1. Na₃Zn₄F₁₂ (space group No. 204): r²SCAN net spin moment 0.05 μB/atom
2. Pd6PtZn (space group P4/mmm): r²SCAN net spin moment 0.17 μB/atom
3. Np(SeO₃)₂ (neptunium(IV) selenite) (space group No. 14): r2SCAN+U net spin moment 0.33 μB/atom
4. Ag₂RhV₂S₆ (space group No. 2): r²SCAN net spin moment 0.00 μB/atom
5. BaYZn₂Ge₂ (space group No. 194): r²SCAN net spin moment 0.11 μB/atom
6. CrRhPt (space group No. 12): r²SCAN net spin moment 0.00 μB/atom
7. LiYbSe₂ (space group No. 194): r²SCAN net spin moment 0.00 μB/atom
8. YFe (space group No. 63): r²SCAN net spin moment 0.00 μB/atom
9. Sr₂BiCoO₆ (space group No. 87): r2SCAN+U net spin moment 0.00 μB/atom
10. CsTlCuCl₆ (space group No. 5): r2SCAN+rVV10 net spin moment 0.11 μB/atom
11. LiAg₃Mn₂O₆ (space group No. 12): r2SCAN+U net spin moment 0.00 μB/atom
12. Cr5Si (space group Cmmm): r²SCAN net spin moment 0.00 μB/atom